DFT results

Crystal & Symmetry & Theory & Result & observed \\
\hline
BiAl2I7 & P21/m & r²SCAN+D4 & mass density 4.39 g/cc; energy relative to competing phases 70 meV/atom & - \\
LaGdCoAlO6 & Pc & r²SCAN+U & mass density 7.40 g/cc; energy relative to competing phases 20 meV/atom & - \\
Ba3VO3(BO3) & P21 & r²SCAN+U & mass density 5.10 g/cc; energy relative to competing phases 92 meV/atom & - \\
LuHfBO5 & C2/c & PBE & mass density 8.12 g/cc; energy relative to competing phases 166 meV/atom; cohesive energy of the solid 7.10 eV atom⁻¹ & - \\
NaNiO2 & P21/c & r²SCAN+U & mass density 4.80 g/cc; energy relative to competing phases 8 meV/atom & NaNiO2 (monoclinic low-temperature form, C2/m): density 4.72 g/cm³ \\
YSc6NCl12 & R-3 & r²SCAN+rVV10 & mass density 3.11 g/cc; cohesive energy of the solid 4.83 eV atom⁻¹ & - \\
Ca2TcAs2 & Ibam & r2SCAN & mass density 4.51 g/cc; cohesive energy of the solid 4.10 eV atom⁻¹ & - \\
MgAlCr2O6 & R3 & PBE & mass density 4.36 g/cc; energy relative to competing phases 58 meV/atom; cohesive energy of the solid 5.52 eV atom⁻¹ & - \\
Mn2CrTaO6 & R3 & r2SCAN & mass density 6.72 g/cc; energy relative to competing phases 44 meV/atom; cohesive energy of the solid 5.96 eV atom⁻¹ & - \\
LiAgMnTe2 & P-42m & r2SCAN & mass density 5.25 g/cc; cohesive energy of the solid 2.97 eV atom⁻¹ & - \\
Na4NiSbO6 & C2 & r²SCAN+U & mass density 4.58 g/cc; energy relative to competing phases 14 meV/atom & - \\
LaIrI & P4/nmm & r²SCAN+rVV10 & mass density 8.64 g/cc; cohesive energy of the solid 5.48 eV atom⁻¹; Fermi-level density of states 0.453 per eV per atom & - \\
LiNbVF6 & P42nm & r²SCAN+U & mass density 4.02 g/cc; energy relative to competing phases 86 meV/atom & - \\
Ag2BaSe2 & I4/mmm & r2SCAN & mass density 6.77 g/cc; energy relative to competing phases 18 meV/atom; cohesive energy of the solid 3.60 eV atom⁻¹ & - \\
NaLa2RuO6 & P21/c & PBE & mass density 6.04 g/cc; energy relative to competing phases -17 meV/atom; cohesive energy of the solid 5.88 eV atom⁻¹ & - \\
Ti2N2ICl & P21/m & r2SCAN & mass density 3.95 g/cc; energy relative to competing phases 12 meV/atom; cohesive energy of the solid 5.15 eV atom⁻¹; Fermi-level density of states 0.02 per eV per atom & - \\